First-principles data

Q: What does HSE06 on r2SCAN geometries give for a Ga atom (with a share of the trapped electrons; neighbours O at 1.87, 1.88 and 1.92 Å; nearest metal Ga at 2.40 Å; 4.55 Å from the defect) at an O vacancy holding one H (charge -1; as H on metal; the missing O was bonded to 1 In and 2 Ga; nearest metals Ga at 1.6 Å, In at 2.1 Å, Ga at 2.5 Å, Zn at 3.4 Å and In at 3.5 Å) in low-density non-crystalline InGaZnO4 (mass density 5.53 g/cm³) (remark: such values missed their lab check; a learned potential made the glass; metals trap two of the electrons, and in HSE06 such forms are almost never as stable as charge +1; includes a lasting rearrangement of the glass)?
A: The quadrupole coupling C_Q of ⁷¹Ga is -24.8 MHz and the field-gradient asymmetry η is 0.61.

Task: estimate the DD-r2SCAN result for B on Hf's site in monoclinic HfO2 (P21/c) (net spin 1 μB at charge 0 and 0 μB at charge -1) (remark: it has rearranged away from the named sites).
Answer: transition level above valence band (0/-1) 1.33 eV and transition level below conduction band (0/-1) 5.25 eV

Q: What does r2SCAN+rVV10 give for the reaction O-H* + HfCp(NMe2)3 → O-Hf(C5H5)(NMe2)2* + HNMe2 (HfCp(NMe2)3 = (cyclopentadienyl)tris(dimethylamido)hafnium) at a full inhibitor layer of pivalic acid (bound by tBuCOOH + OH* → C5H9O2* + H2O; 2.8 per nm²), less one molecule per cell, on OH-terminated amorphous SiO2 (4.1 OH nm⁻²) (lateral cell area: 1.45 nm²) (remark: not checked against measurements; one patch of a glass that a learned potential made; the slab has a lower form)?
A: The reaction energy (from the separated reactants to the adsorbed products) is -0.40 eV.

Task: estimate the r2SCAN+rVV10 result for HCHO on Ru(0001)-(1×1)-H with H in fcc hollow sites (coverage 0.99 per nm², reacted: CH3O (with H from the surface, on Ru)) (remark: not checked against measurements; other products may be lower).
Answer: reactive adsorption energy from the gas (negative if exothermic) -1.29 eV

Q: What does DFT-r2SCAN give for a vacancy–Ta defect pair (V(Mo)–Ta(Mo)) in molybdenum (in the lowest-energy configuration along its migration path) (remark: a rival form or path lies close; the same calculation in PBEsol missed its lab check)?
A: The lowest principal value of the elastic dipole (positive if it expands the crystal) is -6.0 eV, the middle principal value of the elastic dipole (positive if it expands the crystal) is -6.0 eV and the highest principal value of the elastic dipole (positive if it expands the crystal) is -5.8 eV.

Task: estimate the DFT-HSE06 result for Os incorporated on the Si sublattice (Os(Si)) in beta-silicon nitride (total spin moment of 1 μB in the -5 charge state and 0 μB in the -6 charge state) (remark: an unsure charge correction; such energies were too low in their lab check).
Answer: vertical photoionization energy (electron release from charge -6) 1.01 eV and vertical emission energy if radiative (hole capture at charge -6) 4.76 eV

Task: estimate the LAK on r2SCAN geometries result for an O atom (bonded to 4 In; 3.35 Å from the defect) at interstitial H (charge -1; as H on metal; nearest metals In at 1.7 Å, In at 1.9 Å, In at 2.7 Å, In at 2.8 Å and In at 3.4 Å) in amorphous ternary oxide containing indium and zinc in a mole ratio of 1 to 1 (remark: such values missed their lab check; a learned potential made the glass; usually not the lowest form at this charge; the sign means little, as η is near 1).
Answer: quadrupole coupling C_Q of ¹⁷O 1.24 MHz

Task: estimate the r2SCAN on HSE06 geometries result for a H–vacancy defect pair (H(i)–V(Al)) in α-aluminum oxide (charge 0, spin 1, about C1 symmetry, nucleus: H with 1 O at 0.98 Å, part of the defect, 3.22 Å from the atom with the most spin) (remark: the ground state is unsure).
Answer: isotropic ¹H hyperfine coupling a -0.13 MHz, axial ¹H hyperfine coupling b (A∥ = a + 2b) 2.19 MHz and net spin on the atom (in its Voronoi cell) 0.002 electrons

Q: What does transition-state theory on rev-vdW-DF2//r2SCAN+rVV10 give for the reaction Si-H* + BuPO3H2 → Si-O2P(OH)Bu* + H2 (BuPO3H2 = butylphosphonic acid) on Si(100)-(2×1), with one H on each dimer atom (1.18 nm² cell, gas at 10 Pa) (remark: not checked against measurements)?
A: The log10 of the rate constant of desorption of the gaseous product in s⁻¹ (250 °C) is 12.6.

Q: What does rev-vdW-DF2 give for WO(C2H4)Cl3 adsorbed on W(110) (remark: a bond is so stretched that an adsorbate may be little more than its pieces; some starts fell apart, so it may be short-lived)?
A: The C-C bond length within the adsorbate is 1.52 Å, the longest C-H bond length within the adsorbate is 1.16 Å, the longest W-Cl bond length within the adsorbate is 2.48 Å and the W-O bond length within the adsorbate is 2.15 Å.

Task: estimate the DFT-PBEsol result for Mg at the Σ5 (210)[001] symmetric tilt grain boundary of Rh (fcc) (1.24 solute atoms/nm²) (remark: the same calculation in r2SCAN missed its lab check).
Answer: segregation energy from its most stable site in bulk Rh (negative if bound) (most stable site) -0.53 eV

Q: What does r2SCAN+rVV10 on rev-vdW-DF2 geometries give for an ordered monolayer of the alcohol C4H10O (R-OH → RO* + H*, R = butyl, H* on a surface anion) on bare (001) surface of the monoclinic polymorph of WO3 (packing density 1.84 molecules/nm², 1 per supercell) (remark: not checked against measurements; protons moved, so the layer isn't quite the equation's product)?
A: The reaction energy per molecule (from the uncoated surface and the gas, negative if favourable) is -1.56 eV.